Within HSE06 on r2SCAN+rVV10 geometries, the 180° domain boundary on (10-10) in wurtzite BeO (zigzag 180° wall with IDB* atomic structure, -2% biaxial strain ⊥ P<sub>s</sub>) (remark: not checked against measurements; small changes of the gap are unreliable) is found to have a calculated band gap (of a single domain, on the supercell's k-mesh) of 10.0 eV, a calculated band gap (with the walls, on the supercell's k-mesh) of 10.0 eV, a VBM position relative to the single-domain VBM of -0.02 eV and a conduction band edge relative to a single domain's of -0.01 eV.